Simulation summary

DFT-LDA gives In$_2$Ga$_2$AsPSb$_2$ (space group Pm, no. 6) (remark: doubtful: it includes the strain energy of another functional's geometry) an E$_{mix}$ (ref. GaInAsSb and GaInPSb, both P3m1) of 0.141 meV atom⁻¹.